We ran r²SCAN on the (10-10) facet of trigonal CsInI2 (space group P-3m1, trigonal) (13.4 Å thick film) (remark: doubtful: it includes the strain energy of another functional's geometry) and found that its E_surf is 0.08 J m-2.